First-principles data

Q: What does GGA-PBEsol give for monoclinic Mg2SiGeO6 [C2/m] (remark: without LO-TO splitting)?
A: The highest zone-center phonon frequency is 766 cm⁻¹.